Simulation summary

TASK gives substitutional carbon (C_O) with additional hydrogen near the a-Al2O3/a-InGaZnO4 heterointerface (6.3 Å into the amorphous InGaZnO4 from interface 2) (remark: one site in one model; one charge is only metastable; the glass itself may hold the carrier; the passivant doesn't stay bonded at the defect; the defect moves or rebonds away from this site; includes a wider rearrangement of the stack; an unsure charge correction; its depth differs with its charge; the same calculation in HSE06 missed its lab check) a (+7/+5) charge transition level above the a-InGaZnO4 VBM of 3.23 eV.
r²SCAN gives an O atom (bonded to 1 Ga and 2 Zn at 1.85 to 1.97 Å) in Ga-Zn-O in the amorphous phase (Ga:Zn at. ratio 5:1) (defect-free, quenched sample 6) (remark: such values missed their lab check; a learned potential made the glass; the sign means little, as η is near 1) a ¹⁷O quadrupole coupling constant (C_Q) of 4.36 MHz and an EFG asymmetry parameter η of 0.99.
r2SCAN+rVV10//rev-vdW-DF2 gives the reaction HI* + O* → OH* + I* on Al-terminated Ni2Al3(10-11) (remark: the same calculation in rev-vdW-DF2 missed its lab check) an activation energy Ea (reference: reactants adsorbed separately) of 0.11 eV.
LDA gives polar orthorhombic (Pca21) Hf0.5Zr0.5O2 with C on 1.56% of the anion sites and compensating vacancies on 1.56% of the O sites (stress-free, one quasi-random Hf16Zr16CO62 cell, uniform polarization reversal with oxygen crossing the cation planes, through Pbcm) (remark: not checked against measurements) an energy barrier for polarization reversal of 171.7 meV per formula unit, an energy of the switched state relative to the initial state, with the dopant sites unchanged of -3.3 meV per formula unit and a spontaneous polarisation along c, taken as half the switched charge of 74.0 μC/cm2.
DD-r2SCAN gives interstitial B in alpha-quartz SiO2 [P3221] (net spin 0 μB at charge +1 and 1 μB at charge 0, in a metastable form at charge +1) (remark: one charge is never the lowest (negative U)) an ε(+/0) − Ev of 6.30 eV and an Ec − ε(+/0) of 4.28 eV.
rev-vdW-DF2 gives the cyclo[CH(O)CH2CH2CHCHCH2CH2CH] surface species on iridium (100) (remark: some starts fell apart, so it may be short-lived) a shortest interfacial O–Ir bond, adsorbate O to surface Ir of 2.07 angstrom, a shortest interfacial C–Ir bond, adsorbate C to surface Ir of 2.09 angstrom, a shortest interfacial H–Ir bond, adsorbate H to surface Ir of 1.91 angstrom, an O–C bond distance in the adsorbate of 1.44 angstrom, a r_max(C–C), adsorbate-internal bonds of 1.56 angstrom and a longest C-H bond length in the adsorbate of 1.17 angstrom.
DD-r2SCAN gives Be on Ga's site next to a vacancy of Ga in wurtzite GaN [P63mc] (in its lowest form at each charge) (remark: the pair may not be bound; not checked against measurements) a lowest eigenvalue of the elastic dipole tensor in charge state -3, with the Fermi level at the VBM (positive for lattice expansion) of -6.0 eV, an intermediate principal value of the force dipole tensor (elastic dipole, positive for dilation of the crystal) in the -3 charge state, EF at the valence band top of -3.8 eV and a largest eigenvalue of the defect force-dipole tensor at charge -3, with the Fermi level at the valence band edge (positive when the defect expands the lattice) of 1.9 eV.
r2SCAN+rVV10 predicts that a gain peak (mostly the umbrella of CH3 bonded to Si) in the infrared difference spectrum (after less before, reacting groups only, field normal to the surface, 20 cm-1 line width) of the step Ge-H* + SiMe3(NMe2) → Ge-SiMe3* + HNMe2 on Ge(111), with one H on each top Ge atom (1.2 nm² cell) (remark: not checked against measurements; the product may have lower forms) has an increase in infrared intensity per cell (equivalent single line of the same height) of 1.9 km/mol.
RPBE + transition-state theory with a kT/h prefactor predicts that non-defect Si–Si bond near the interface of Si(001) covered by Si4O5N2 (1.0 Å into the Si from interface 1, total charge 0, reaction: Si-Si + H2S → Si-SH + H-Si) (remark: one path at one site in one model; not checked against measurements) has a log10 of the ZPE-corrected forward rate constant in s⁻¹ at 125 °C of -10.0, a log10 of the ZPE-corrected forward rate constant in s⁻¹ at 400 °C of -0.4, a log10(k_reverse [s⁻¹]) at 125 °C, incl. ZPE of 1.7 and a log10(k_reverse [s⁻¹]) at 400 °C, incl. ZPE of 6.5.
r²SCAN gives a Ge(Al) center in AlSb (charge -1, Ge relaxed off the site, like an interstitial beside a vacancy) a Ge self-force constant along the softest principal axis of 3.9 eV/Å², an on-site IFC of Ge (intermediate axis) of 7.8 eV/Å² and an on-site spring constant k_max of germanium in the direction of greatest stiffness of 7.8 eV/Å².
r2SCAN+rVV10 gives the band of the skeletal bend at Mo bonded to Cl and five O (mixed with the antisymmetric Zr-O stretch of O bonded to Mo and two Zr; one mode per cell) at the reacting site after the step O-H* + MoO2Cl2 → O-MoO2Cl* + HCl on hydroxylated monoclinic ZrO2(001), with 7.5 bridging OH per nm² (1.1 nm² cell) (remark: such values missed their lab check in r2SCAN+rVV10; the product may have lower forms; less sure, as it couples to atoms that were held) a harmonic frequency of 605 cm⁻¹.
HISS predicts that a Co(Mg) center in MgO (net spin 1 μB at charge +2 and 0 μB at charge +1) (remark: the spin is unsure; this method missed its lab check) has an ε(2+/+) − Ev of 0.66 eV and an Ec − ε(2+/+) of 7.16 eV.
harmonic transition-state theory on RPBE//rev-vdW-DF2 predicts that the reaction SiH2I2* → SiH2I* + I* on Si-terminated tetragonal MoSi2(112) precovered with 2.4 (CH3)3CN per nm² (1.65 nm² cell) (remark: the reactant is unbound in this method, so this means little) has a log10(k1/s⁻¹), forward step, T = 200 °C of -3.4, a log10(k1/s⁻¹), forward step, T = 300 °C of -0.7 and a log10(k1/s⁻¹), forward step, T = 400 °C of 1.3.
a mean-field microkinetic model on r2SCAN+rVV10//rev-vdW-DF2 (worse than guessing on published processes) gives thermal atomic layer deposition of molybdenum on Mo(111) from Mo(η3-allyl)Cp(CO)2 with HCOOH as the co-reactant (doses: 10 Pa for 2 s then 100 Pa for 10 s, with 5 s purges) (remark: this model missed its lab check; the precursor already loosens a ligand as it lands; the model has no sink for the precursor's carbon, so any that stays limits growth; saturation is unsure, as dense layers rebuild the surface; no growth of Mo, with solid MoO2 favoured; that may be false, as this functional puts deposition too far uphill) a net Mo deposition per ALD cycle at 100 °C of 0.00 atoms/nm².
HSE06 predicts that a near-interface hydrogen interstitial in a-Al2O3/bixbyite-In2O3(001) (2.1 Å into the bixbyite In2O3 from interface 1, bonded to 1 O at charge +1, bonded to 1 In at charge -1, Fermi level at the VBM of bixbyite In2O3, against H2 molecules) (remark: one site in one model; not checked against measurements) has an E_form(q = 0) of 2.55 eV.
r²SCAN gives the recoil ejection of Hf from the surface of monoclinic HfO2 (-111) slab, initially bare and then modified by exchanging O for 2 Br (3.1 per nm²) (kick along the outward normal to the Hf atom, which has 5 Hf-O and 2 Hf-Br bonds to the surface and lies 2.43 Å below the highest atom, 1.31 nm² cell at 0 K) a mean Hf-O bond length between it and the substrate before the kick of 2.11 angstrom, a mean Hf-Br bond length between it and the substrate before the kick of 2.79 angstrom, a net atomic charge from Bader analysis of the Hf atom about to be kicked of 2.56 e, an avg. Bader charge (bonded Br neighbors, pre-kick) of -0.62 e and an avg. Bader charge (bonded O neighbors, pre-kick) of -1.29 e.
r²SCAN gives Si substituting for C at the Si-core 30° basal Shockley partial dislocation in SiC [No. 186] (4H polytype, Burgers vector 1/3⟨1-100⟩, line along ⟨11-20⟩, glide plane (0001), core structure: glide set, with its core atoms paired along the line, one defect per 12.3 Å of line) a nearest-neighbour distance of Si in the bulk, charge state 0 of 2.15 angstrom, a Lowdin charge of Si, bulk defect in charge state 0 of -0.21 e and a relaxation volume in the bulk, charge state 0 of 15.7 Å3.
r²SCAN predicts that diffusion of O-site S via O vacancies in rutile SnO2 [No. 136] (path: the lowest for long-range travel along one line, charge +2) (remark: a rival form or path lies close; not checked against measurements) has an Em(ΔV/V0 = -1.5%, hydrostatic strain) of 2.218 eV, an Em(ΔV/V0 = +1.5%, hydrostatic strain) of 2.236 eV, a diffusion barrier at -2% equibiaxial strain in the (001) plane of 2.040 eV, a diffusion barrier at +2% equibiaxial strain in the (001) plane of 2.362 eV, an activation energy for migration in the most favorable orientation, uniaxially stressed along [100] to -1% strain of 2.157 eV and an activation energy for migration in the most favorable orientation, uniaxially stressed along [100] to +1% strain of 2.191 eV.
r²SCAN gives an O atom (bonded to 2 In and 2 Zn; 3.88 Å from the defect) at interstitial H (charge +1; as a hydroxyl; nearest metals Zn at 2.5 Å, Zn at 2.5 Å, In at 2.7 Å, In at 2.7 Å and In at 2.7 Å) in non-crystalline In–Ga–Zn oxide with [In]:[Ga]:[Zn] = 1:1:2 (remark: such values missed their lab check; a learned potential made the glass; includes a lasting rearrangement of the glass; the sign means little, as η is near 1) a ¹⁷O quadrupole coupling constant (C_Q) of 1.15 MHz and an EFG asymmetry parameter η of 0.93.
PBEsol predicts that the band of the C-C stretch of CH bonded to two C and W (mixed with the bend of CH bonded to two C and two W; bend of CH bonded to two C and W; the highest in wavenumber of 3 such; one mode per cell) at the reacting site after the step aniline → NHPh* + H* (aniline dissociates at a bond to H) on W(110) (clean) (1.1 nm² cell) (remark: such values missed their lab check in r2SCAN+rVV10; the product may have lower forms) has a harmonic frequency of 1356 cm⁻¹.
r2SCAN+rVV10//rev-vdW-DF2 gives the reaction Al(CH3CH(CH2)CH3)2I* → Al(CH3CH(CH2)CH3)I* + CH3CH(CH2)CH3* on Al/Cu-terminated η2-CuAl(001) (axes b < c < a) (remark: the same calculation in rev-vdW-DF2 missed its lab check; no saddle was found on the path) an Ea along the proposed path (from the adsorbed reactant) of 0.06 eV and an E_max(proposed path) − E(gas-phase reactant) of -2.09 eV.
r²SCAN gives an O atom (bonded to 3 In and 1 Ga; 3.46 Å from the defect) at interstitial H (charge -1; as H on metal; nearest metals In at 1.8 Å, In at 1.9 Å, In at 2.7 Å, In at 3.0 Å and Zn at 3.2 Å) in non-crystalline In–Ga–Zn oxide with [In]:[Ga]:[Zn] = 3:2:1 (remark: such values missed their lab check; a learned potential made the glass; usually not the lowest form at this charge) a ¹⁷O quadrupole coupling constant (C_Q) of 2.40 MHz and an EFG asymmetry parameter η of 0.04.
transition-state theory with Eckart tunneling on r2SCAN-D4//ωB97X-D3(BJ) predicts that the gas-phase addition Mo((CH3)3CN)2(N(CH3)2)2 + N2H4 → Mo((CH3)3CNH)((CH3)3CN)(N(CH3)2)2(NH2NH) (remark: not checked against measurements; may be far slower at low pressure) has a log10 of the bimolecular rate constant in cm³/(molecule·s) at 100 °C (high-pressure limit) of -26.9, a log10 of the bimolecular rate constant in cm³/(molecule·s) at 200 °C (high-pressure limit) of -24.7, a log10 of the bimolecular rate constant in cm³/(molecule·s) at 300 °C (high-pressure limit) of -23.1 and a log10 of the bimolecular rate constant in cm³/(molecule·s) at 400 °C (high-pressure limit) of -21.9.
PBEsol on r2SCAN geometries gives Ru diffusing by the vacancy mechanism in NbSi2 [No. 180] (on Nb's site, paired with a vacancy of Nb) (remark: the same calculation in r2SCAN missed its lab check; an upper bound) a diffusion activation energy at constant vacancy concentration of 4.81 eV.